Ca3S2BrCl in #8; r²SCAN-L; theoretical smallest direct gap 3.558 eV
KAgAsCl6 in #5; r²SCAN (remark: doubtful: two programs disagree under PBEsol); lattice constant c 6.596 Å
CsRbSn2F6 in Amm2; GGA-PBEsol; bulk modulus 15 GPa
Ca2RuN2 in #139; HSE; density of states within about 0.2 eV of the Fermi level 0.131 states/eV per atom
TlNaCdSnS4 in #82; HSE; density 4.438 g/cm³; mean distance to the nearest neighbour 2.569 Å; lattice constant a 6.983 Å; lattice constant c 9.004 Å; mean distance from the Tl site to its 4 nearest neighbours 3.211 Å
Al3PAs2 in #156, +2% uniaxial deformation along [1-100], cell otherwise fixed; r²SCAN-L; energy relative to the unstrained cell 3.607 meV/atom; uniaxial stress, positive in tension 2.798 GPa
LiSc2O3H in #71; PBEsol+SOC; mean electron mass 0.70 m_e
RbKS5 in Cm, on the lattice of RbKSe5; LC-ωPBE; theoretical band gap 7.35 eV
Cu2SiO4 in #122, ε_biax = +1.6% in the (001) plane; PET-OMat-S (machine-learned potential) (remark: without LO-TO splitting); top optical phonon 857 cm-1
Al5N4As in #44; PET-OMat-S (machine-learned potential); lowest optical phonon at the zone centre (negative if imaginary) 126.2 cm⁻¹
Al2PAs in P3m1, at 1 GPa; GGA-PBEsol; volume 21.4 Å³/atom
Hg3ZnSe4 in #160, ε_biax = +2% in the (11-20) plane; MACE-MPA-0 (machine-learned potential); volume 29.8 Å³/atom
Sc2InAlN4 in #160; r²SCAN (remark: without LO-TO splitting); top optical phonon 697 cm-1
K3Nb2BiO9 in #164; r²SCAN; volume 13.3 Å³/atom
Mg2SeTe in #156, sheared by +6.75% between the [0001] and [1-100] axes; HSE; theoretical band gap 2.60 eV
VCo3Al2 in #123, -1.2% [001] uniaxial strain; r²SCAN; lowest optical phonon at the zone centre (negative if imaginary) 150.1 cm⁻¹
K4H2O2BrCl in #6; HSE; theoretical smallest direct gap 5.290 eV
AuGaS2 in #84; PBEsol on HSE06 bands+SOC; electron mobility at 300 K (mean over directions) 12.32 cm²/(V s); electron mobility at 300 K (in the basal plane) 14.17 cm²/(V s); electron mobility at 300 K (along c) 8.625 cm²/(V s); hole mobility at 300 K (mean over directions) 27.35 cm²/(V s); hole mobility at 300 K (in the basal plane) 26.86 cm²/(V s); hole mobility at 300 K (along c) 28.33 cm²/(V s)
LiCdPTe4 in I-4; WC; energy of formation -0.17 eV/atom
TiNbRu4Rh2Al4 in #12; MS-PBEl; energy of formation -0.86 eV/atom
MoGeSi in #107; GGA-PBEsol; phonon-limited resistivity at 300 K 19.4 μΩ cm
Au2AgZn in #123; PET-OMat-S (machine-learned potential); volume 17.0 Å³/atom
Ba3Mg3Sb2AsH3 in #146; N12 (remark: doubtful); mean electron mass 0.30 m_e
tetragonal PbTiO3 in P4mm, -3.6% uniaxial strain along [100]; r²SCAN (remark: doubtful: two programs disagree under PBEsol); lattice constant c 4.623 Å; vs lab value: unstrained PbTiO3 (tetragonal perovskite, P4mm): a = 3.904, c = 4.15 Å (298 K)